| formula | theory | remark | result |
|---|---|---|---|
| PdTe$_{2}$(0001)/Au(110), coincidence cell 4 | r2SCAN+rVV10 | - | work of separation 1.41 J/m2; shortest interfacial contact distance 2.60 Å; interfacial contact potential -0.216 eV |
| R-3 ScCl3(0001) on P63mc ZnO(0001)A | r2SCAN+rVV10 | - | work of separation 1.22 J/m2; shortest interfacial contact distance 1.96 Å; interface dipole potential step ΔV 1.07 eV |
| PbS(100)/BP(110) | r2SCAN+rVV10 | - | work of separation 0.592 J/m2; shortest interfacial contact distance 1.94 Å; interface dipole potential step ΔV -1.04 eV |
| BiOCl(001)/TiO$_{2}$(112) (I4$_{1}$/amd) | r2SCAN+rVV10 | - | work of separation 0.459 J/m2; shortest interfacial contact distance 2.76 Å; interface dipole potential step ΔV -0.312 eV |
| HfRu(110)/BAs(110) | r2SCAN+rVV10 | this method failed a lab check: work of separation | work of separation 3.33 J/m2 |
| VRh$_{3}$(111)/Sr$_{3}$P$_{2}$O$_{8}$(0001) | r2SCAN+rVV10 | this method failed a lab check: work of separation | work of separation 0.806 J/m2 |
| TiN(001) on a Zr-terminated SrZrO$_{3}$(010) substrate | r2SCAN+rVV10 | this method failed a lab check: a work of adhesion's change between two substrates | work of separation 2.43 J/m2; effective work of adhesion min(W$_{sep}$, 2γ_metal) 2.43 J/m2 |
| NbSe$_{2}$(0001)/RuSb$_{2}$(010), coincidence cell 3 | r2SCAN+rVV10 | this method failed a lab check: work of separation | work of separation 0.521 J/m2 |
| P2/c InTaO4(11-1) on P21/c Ba2TiO4(001), fit 2 | r2SCAN+rVV10 | - | work of separation 1.02 J/m2; shortest interfacial contact distance 1.98 Å; interface dipole potential step ΔV 2.52 eV |
| CaSO$_{4}$(010)/Zr$_{3}$GeO$_{8}$(001) | r2SCAN+rVV10 | - | work of separation 0.776 J/m2; shortest interfacial contact distance 2.44 Å; interface dipole potential step ΔV -0.446 eV |
| Im-3m Li(110) on Pm-3m Ti3InN(110) | r2SCAN+rVV10 | - | work of separation 2.12 J/m2; shortest interfacial contact distance 2.00 Å; interfacial contact potential -0.500 eV |
| hexagonal CdS(10$\bar{1}$0)/Sc$_{2}$O$_{2}$S(0001) | r2SCAN+rVV10 | - | work of separation 0.389 J/m2; shortest interfacial contact distance 2.46 Å; interface dipole potential step ΔV 0.605 eV |
| Im-3m Mo(110) on Pnma NdRhO3(100) | r2SCAN+rVV10 | this method failed a lab check: work of separation | work of separation 4.10 J/m2 |
| Bi$_{2}$GeTe$_{4}$(0001)/SrV$_{2}$O$_{6}$(100) | r2SCAN+rVV10 | - | work of separation 0.167 J/m2; shortest interfacial contact distance 2.89 Å; interface dipole potential step ΔV -1.47 eV |
| Cu(100)/ZnGa$_{2}$S$_{4}$(100) | r2SCAN+rVV10 | this method failed a lab check: work of separation | work of separation 1.32 J/m2 |
| Ti$_{5}$Si$_{4}$(100)/AlB2-type YSi$_{2}$(10$\bar{1}$0) | r2SCAN+rVV10 | - | work of separation 2.81 J/m2; shortest interfacial contact distance 2.20 Å; interfacial contact potential -0.740 eV |